First-principles data

Ta substituting for vanadium (Ta_V) in AlB2-type VB2 in P6/mmm (1 out of 8) was studied in DFT-r2SCAN, where its lattice parameter along the a axis equals 3.001 Å, its c equals 3.060 Å, its average nearest-neighbor distance at the 12-coordinate dopant site equals 2.343 Å and its relative variation of the volume per atom equals 2.633 %.
Au2 Si2 Tb1 in I4/mmm was studied in PET-OMat-S (machine-learned potential), where its mean atomic volume equals 19 Å³ per atom.
Within HSE06+D3(BJ), Mo2 Re1 S1 Se5 in Cm is found to have a N(E) within ~0.2 eV of EF of 0.389 states/eV per atom.
Within HISS+SOC, the (110) surface plane of Cl6 Cs2 K1 Rh1 in Fm-3m (14.9 Å thick film) is found to have an electron affinity of 3.3 eV.
Within r2SCAN+D3(BJ), the (100) surface plane of Ir1 Rh1 W2 in I4/mmm (3.9 Å thick film) is found to have a γ_surf of 3.7 J/m^2.
A neutral C vacancy (V_C) (next to 3 Al and 3 Nb) in Al4 C6 Nb3 in R-3m (supercell size: 52 atoms) was studied in DFT (LDA), where its N(E) within ~0.4 eV of EF equals 0.271 states/eV per atom.
Within DFT-r2SCAN, Pb substituting for Sn (Pb_Sn) in Ca1 Sn1 Sr2 Te4 in P2/m (1 out of 4) is found to have a calculated widest DOS gap near the Fermi level EF of 2.082 eV and a calculated gap between the highest occupied and lowest unoccupied levels of 2.082 eV.
The (100) surface of La3Ni2N3P2 in I4/mmm (3.8 Å film) was studied in DFT-HSE06 (remark: doubtful: it includes the strain energy of another functional's geometry), where its γ_surf equals 1.1 J/m^2.
The (010) surface of AgCuAu2Sn2 in Cmme (13.3 Å film) was studied in DFT (LDA) (remark: doubtful: it includes the strain energy of another functional's geometry), where its γ_surf equals 1.0 J/m^2.
A neutral Ir vacancy (V_Ir) (next to 4 Ir and 6 Si) in Ir3 Ni4 Pt1 Si8 in Pm (32-site supercell, all Δμ = 0 relative to the elemental phases) was studied in PET-OMat-S (machine-learned potential), where its E_form equals 1.6 eV.
Within AM05, Sb substituting for Te in Pb2SeTe in Pmn21 (1 in 8) is found to have a calculated gap between the highest occupied and lowest unoccupied levels of 0.000 eV.
Within DFT-HSE06, the (11-20) surface plane of ordered Mg0.5Cd0.25Hg0.25Se in P3m1 (4.3 Å thick film) is found to have a γ_surf of 0.3 J/m^2.
The (11-20) surface plane of B1 Zr2 in R3m (9.5 Å thick film) was studied in DFT-PBEsol (remark: doubtful: the cells may differ in a second way, such as a distortion that only some of them made, so their differences needn't come from the stated change), where its workfunction equals 3.3 eV.
Within rev-vdW-DF2, a neutral W vacancy (V_W) (site 2 of 2) in Nb1 S6 Se2 W3 in P-6m2 (36-site supercell, all Δμ = 0 relative to the elemental phases) is found to have an E_form of 5.6 eV.
A neutral Au-on-Cd antisite defect (Au_Cd) in Au1 Cd1 Cs2 O1 in P-1 (supercell size: 30 atoms) was studied in DFT-HSE06, where its N(E) within ~0.4 eV of EF equals 0.114 states/eV per atom.
Within optB86b-vdW, the (110) surface plane of Au1 Cu1 La2 in Pmn2_1 (7.9 Å thick film) is found to have a workfunction of 3.2 eV.